Calculations on Si1 Zn4 (#229) (keeping the Au₄Si lattice) with DFT (r2SCAN) yield a mean nearest-neighbour distance of 2.505 Å and a mean distance d_avg of the 2 nearest atoms from the Zn site of 2.505 Å.